DFT results

RPBE ΔSCF on r2SCAN+rVV10 geometries gives a surface Ti atom (bonded to H and 5 N; level with the adsorbate-free surface's top heavy atom) beside the adsorbed product of the step NH3 → NH2* + H* (NH3 dissociates at a bond to H) on clean TiN(100) (at a coverage of 0.86/nm²) (remark: its lab check passed, but had no case like this; the program warned about the relaxation's electronic state; the product may have lower forms) a binding energy offset of the titanium 2p3/2 photoemission peak from the substrate's own peak of 0.16 eV.

DFT-r2SCAN predicts that an O atom (bonded to 1 In and 3 Zn; 3.23 Å from the defect) at an O vacancy with one H 2.3 Å away (charge -1; as H on metal; the missing O was bonded to 1 In and 2 Ga; the metals nearest to the vacant site are Ga at 1.5 Å, Zn at 1.6 Å, Zn at 2.3 Å, Ga at 2.5 Å and Ga at 3.0 Å) in amorphous InGaZnO4 (remark: not checked against measurements; a learned potential made the glass; metals trap two of the electrons, and in HSE06 such forms are almost never as stable as charge +1; without the cell's charged background, about 0.2 eV higher per unit of positive charge; with the core hole its sign may differ) has an initial-state O 1s core-level binding energy shift relative to the O average in the defect-free film of -0.36 eV and an initial-state O 1s core-level binding energy shift relative to the same atom in the defect-free structure of -0.14 eV.

DFT-r2SCAN gives an In atom (bonded to 6 O at 2.09 to 2.32 Å) in indium gallium oxide (amorphous, 3 In per 1 Ga) (sample 7, generated by quenching, no defect introduced) (remark: such values missed their lab check, which had only other elements; a learned potential made the glass) a ¹¹⁵In quadrupolar coupling constant C_Q of -180 MHz and a ηQ of 0.12.

PBEsol at r2SCAN's lattice gives the Si_Hf defect in HfO2 (space group Pca21) (charge -2, C1 symmetry, atom: the defect's Si, with 3 O as neighbours) an Einstein frequency along the stiffest axis (all other atoms fixed) of 389 cm⁻¹.

r2SCAN+rVV10 gives the reaction OH* + H2O2 → OOH* + H2O (surface group's replacement) on α-Al2O3(0001) hydroxylated to 15.3 bridging OH/nm² (cell area 1.37 nm²) (remark: so low a frequency is only rough) a lower limit for the imaginary reaction-coordinate frequency of the activated complex of 161 cm⁻¹.

r2SCAN ΔSCF on r2SCAN+rVV10 geometries gives a Ga atom (in C4H10Ga; bonded to 2 C, and to 2 Ge of the surface) of reacted GaEt3 (split into C4H10Ga (on Ge) and C2H5 (on Ge)) on adsorbate-free Ge(100) with buckled Ge-Ge dimers in a p(2×2) arrangement (at a coverage of 0.78/nm²) (remark: not checked against measurements; other products may be lower) a Ga 2p3/2 chemical shift relative to Ga bonded to 3 C in gaseous triethylgallium of -1.80 eV, an initial-state part of the Ga 2p3/2 shift (relative to Ga bonded to 3 C in gaseous GaEt3) of 0.72 eV and a final-state (screening) part of the Ga 2p3/2 shift (relative to Ga bonded to 3 C in gaseous GaEt3) of -2.52 eV.

DFT-HSE06 gives the (B_Mg–Al_Mg) defect complex in rock-salt MgO (ground-state structure at each charge state q) (remark: not checked against measurements) a relaxation volume in charge state +2 with the Fermi level at the valence band maximum of 0.0 Å³, a relaxation volume in charge state +2 with the Fermi level at the conduction band minimum of 20.6 Å³, a (dE_f/dε_∥)_min over orientations, (001) biaxial strain, tension positive, q = +2, EF = E_VBM of -6 meV/%, a maximum dE_f/dε over defect orientations for biaxial tensile strain in the (001) plane, q = +2, EF at the VBM of 12 meV/%, a lowest slope of formation energy vs. tensile strain among defect orientations, uniaxial stress along [110], charge +2, Fermi level at the valence band maximum of -29 meV/% and a formation energy change per unit tensile strain under [110] uniaxial stress, highest value over orientations, q = +2, EF at the valence band maximum of 40 meV/%.

DFT-HSE06 gives a Ga vacancy near the GaN(0001)/Al2SiO5 interface (GaN side of interface 2, the N-face (000-1) of GaN facing Al2SiO5, 1.5 Å in, 4 N neighbours) (remark: one site in one model; a metastable level; the defect moves or rebonds away from this site; this method missed its lab check) a (+2/-1) charge transition level above the VBM of GaN of 1.86 eV, a (+1/0) charge transition level above the VBM of GaN of 2.29 eV, a (+1/0) charge transition level below the CBM of GaN of 0.92 eV, an E(+1/0) − EV, with EV of amorphous Al2SiO5 of 3.24 eV and a thermodynamic transition level (+1/0), energy below the conduction band minimum of amorphous Al2SiO5 of 2.48 eV.

ωB97M-V/SMD//B3LYP-D4 predicts that the intermediate in the aqueous cleavage of the Si-O bond of Si(CH3)2(OH)-OSiH3 (a cluster model of a low-k organosilicate) by water (helped by NH3) (3 further explicit waters, etchant at 1 mol/L, associative path; at this point: adduct) has a Wiberg bond index of the Si–O bond to the leaving group of 0.40, an IAO charge on the central Si atom of 1.65 e and a leaving-oxygen IAO charge of -1.02 e.

RPBE ΔSCF on r2SCAN+rVV10 geometries predicts that a surface Ta atom (bonded to 5 N, and to In of the adsorbate; 0.7 Å below the adsorbate-free surface's top heavy atom) beside reacted InCl3 (split into Cl2In (on Ta) and Cl (on Ta)) on clean, distorted cubic TaN(100) surface (at a coverage of 0.65/nm²) (remark: its lab check passed, but had no case like this; the thin slab distorts; the surface is metastable, as it has a lower form; the slab is probably too thin, so it may be 0.4 eV off; other products may be lower) has a binding energy offset of the tantalum 4f7/2 photoemission peak from the substrate's own peak of -0.24 eV.

harmonic transition-state theory on r2SCAN+rVV10//rev-vdW-DF2 gives the MoCl4* + SiI3* → MoCl3* + SiClI3* step on the (110) surface of Mo5Si3 with Si termination (remark: the same calculation in rev-vdW-DF2 missed its lab check on barriers; close to its periodic image, so may depend on the cell's size; the barrier may be far too high, as the path may not begin at the reactant's lowest pose; the path may not begin at the reactant's pose; only an estimate, as no saddle converged; further bonds break past the saddle) a base-10 logarithm of the per-site reverse rate constant in s⁻¹ at 300 °C and unit coverages of -16.7.

PBE0-D3(BJ)//ωB97X-D3(BJ) predicts that the gas-phase ligand exchange Rh(hfac)(CO)2 + Al(CH3)2Cl → RhCl(CO)2 + Al(hfac)(CH3)2 (hfac: hexafluoroacetylacetonate) (remark: not checked against measurements) has a 298 K reaction enthalpy of -4.0 kJ/mol.

TASK predicts that a dangling bond on an O bonded to a single Si, near the interface of SiO2 on Si(111) (4.2 Å into the a-SiO2 from interface 1) (remark: one site in one model; shallow levels aren't counted; the defect moves or rebonds away from this site; its rebonding leaves an atom further out short of a bond) has a stable charge state throughout the Si band gap of 0.00 e.

DFT-HSE06 gives an O atom (bonded to 1 Si at 1.70 Å, 1 Al at 1.88 Å and 1 In at 2.36 Å; bonded to the added Si; 0.4 Å into the amorphous Al2O3 from the interface) at a Ga dangling bond (backed by two As and one O) with Si in place of the Ga (charge 0; 0.2 Å into the In0.5Ga0.5As from the interface) in a stack of Al2O3/cation-terminated In0.5Ga0.5As(001) (remark: one small model of the interface; the alloy is an ordered stand-in) a q_O (IAO, ground state) of -0.83 e.

HSE06 ΔSCF predicts that a Ga atom (bonded to 3 N at 1.93 to 1.99 Å and 1 O at 1.96 Å; bonded to the added O; 0.8 Å into the GaN from the interface at the Ga face (0001) of GaN) at a Ga dangling bond (backed by three N) with added O (charge -1; 0.2 Å into the GaN from the interface at the Ga face (0001) of GaN) in a stack of SiO2/GaN (polar faces) (remark: atoms' shifts narrowly missed their lab check; one small model of the interface) has a shift in the gallium 2p core-electron binding energy from its mean inside the pristine GaN of -0.32 eV.

PBE0-D3(BJ)//ωB97X-D3(BJ) predicts that Al(CH3O)2Cl + CH3OH → Al(CH3O)3 + HCl (gas-phase protonolysis) has a 298 K reaction enthalpy of 30.0 kJ/mol.

rev-vdW-DF2 predicts that the reaction Mo(CH2CHCH2)Cp(CO)2* → Mo(cyclo[CCHCHCHCH])(CH2CHCH2)(CO)2* + H* on Mo(321) precovered with 1.8 CH2CHCH2 per nm² (supercell area of 1.67 nm²) (remark: this method missed its lab check on clean surfaces' barriers; the layer rearranges into a higher form than its reference, and a lower one may exist; the search may have missed a lower arrangement of the layer) has a TS energy vs. gas-phase reactant of -4.27 eV and a transition-state destabilisation relative to the clean surface, both energies referenced to the gas (positive = less stable) of 0.49 eV.

RPBE//r2SCAN+rVV10 predicts that Cl-covered GaN(10-10) at a coverage of 2.0 Cl atoms/nm², starting from the clean surface (0.99 nm² supercell) has a vacuum potential energy step change from the unmodified surface, relative to the deep-slab potential of 1.03 eV.

HSE06 ΔSCF on r2SCAN+rVV10 geometries gives a surface Ga atom (bonded to 4 O, and to C of the adsorbate; 0.3 Å above the adsorbate-free surface's top heavy atom) beside reacted hexafluorobutadiene (split into F (on Ga) and C4F5 (on Ga and O)) on bare (010) β-Ga2O3 (at a coverage of 0.73/nm²) (remark: its lab check passed, but had no case like this; the surface is metastable, as it has a lower form; other products may be lower) a binding energy offset of the gallium 2p3/2 photoemission peak from the substrate's own peak of 0.42 eV.

r2SCAN on HSE06 geometries predicts that the (Cu_i–Ge_Si) defect complex in Si-I (charge 0, spin 1/2, about C2v symmetry, nucleus: Si with 3 Si at 2.35 to 2.38 Å, 1 Ge at 2.44 Å and 1 Cu at 2.45 Å, 2.45 Å from the atom with the most spin, mean of 2 alike) (remark: probably depends on the cell's size) has a spin density integrated over the atom's Voronoi cell of 0.016 electrons.

HSE06-D3(BJ)//r2SCAN+rVV10 gives the reaction Mg(tfac)* + F* → Mg vacancy + MgF(tfac)(g) (tfac = trifluoroacetylacetonate) at a top Mg atom (originally bonded to 5 F) on MgF2 (110) (1.58 nm² supercell) (remark: not checked against measurements) an E_des(etch product) of 5.61 eV.

DD-r2SCAN predicts that the Pd_Ti defect in tetragonal SrTiO3 (M_tot = 1 μ_B at q = -1, M_tot = 2 μ_B at q = -2) (remark: depends on the cell's size; may include a distortion of the host itself) has a double acceptor level (−/2−) above Ev of 2.35 eV and a double acceptor level (−/2−) below Ec of 1.40 eV.

DFT-r2SCAN predicts that an O atom (bonded to 2 Ga and 1 Zn; 2.62 Å from the defect) at an O vacancy holding one H (charge -1; as H on metal; the missing O was bonded to 2 Ga and 2 Zn; nearest metals Ga at 1.8 Å, Zn at 2.1 Å, Zn at 2.1 Å, Ga at 2.4 Å and Ga at 3.3 Å) in gallium zinc oxide (amorphous, 2 Ga per 1 Zn) (remark: not checked against measurements; a learned potential made the glass; metals trap two of the electrons; includes a lasting rearrangement of the glass; without the cell's charged background, about 0.2 eV higher per unit of positive charge; with the core hole its sign may differ) has an initial-state O 1s core-level binding energy shift relative to the O average in the defect-free film of -0.33 eV and an initial-state O 1s core-level binding energy shift relative to the same atom in the defect-free structure of 0.24 eV.

transition-state theory on PBEsol gives a single W adatom on one layer of pseudomorphic Rh on Cu(111) (remark: not checked against measurements; the added element's arrangement is assumed; the prefactor is assumed, and may be tenfold off) a site-exchange rate per path with a top-layer atom, 25 °C of 0.0097 s⁻¹, a site-exchange rate per path with a top-layer atom, 100 °C of 11 s⁻¹, a site-exchange rate per path with a top-layer atom, 250 °C of 40000 s⁻¹ and a site-exchange rate per path with a top-layer atom, 400 °C of 3.9e+06 s⁻¹.